DFT results

Within MACE-MPA-0 (machine-learned potential), Ni₂WTa₃ (Fmm2, #42) is found to have a polycrystalline shear wave velocity of 2.141 km/s and a Debye temperature from elastic wave velocities of 289.9 K.
Within PET-OMAD-S (machine-learned potential), SnAlPd (F-43m, #216) is found to have a polycrystalline shear wave velocity of 2.125 km/s and a Debye temperature from elastic wave velocities of 265.1 K.
Within PET-OMAD-S (machine-learned potential), Sr2La2Ag2Se5S (C2/m) is found to have a polycrystalline shear wave velocity of 1.750 km/s and a Debye temperature from elastic wave velocities of 194.7 K.
ordered Ca₂Mg₀.₅Zn₀.₅O₃ (C2/m, #12) was studied in MACE-MPA-0 (machine-learned potential), where its polycrystalline shear wave velocity equals 4.003 km/s and its Debye temperature from elastic wave velocities equals 570.1 K.
Within DFT-PBEsol, Sc5InN6 (P2/m) is found to have a polycrystalline shear wave velocity of 5.318 km/s and a Debye temperature from elastic wave velocities of 778.3 K.
Within DFT-PBEsol, Y3NiLi2Al3 (P-62m) is found to have a polycrystalline shear wave velocity of 2.861 km/s and a Debye temperature from elastic wave velocities of 350.7 K.
Within MACE-MPA-0+D3(BJ) (machine-learned potential), SnAlAgTeS₃ (P1, #1) is found to have a polycrystalline shear wave velocity of 1.663 km/s and a Debye temperature from elastic wave velocities of 188.7 K.
Within DFT-PBEsol, In₂S₂Se (Cc, #9) is found to have a polycrystalline shear wave velocity of 1.686 km/s and a Debye temperature from elastic wave velocities of 186.0 K.
Within hybrid DFT (HSE06), Zr2BC (Amm2) is found to have a polycrystalline shear wave velocity of 4.879 km/s and a Debye temperature from elastic wave velocities of 689.2 K.
Within PET-MAD-S 1.6 (machine-learned potential), MoTa₂N₃ (R32, #155) is found to have a polycrystalline shear wave velocity of 3.557 km/s and a Debye temperature from elastic wave velocities of 535.6 K.
Within MACE-MPA-0 (machine-learned potential), Ti6Nb4CoPd (I4/mmm) is found to have a polycrystalline shear wave velocity of 1.697 km/s and a Debye temperature from elastic wave velocities of 225.3 K.
Within DFT-PBEsol, Al₂AgCuBr₈ (C2, #5) (remark: doubtful: it relaxed to a cell whose proportions differ from the given one's by over 8%) is found to have a polycrystalline shear wave velocity of 1.112 km/s and a Debye temperature from elastic wave velocities of 117.6 K.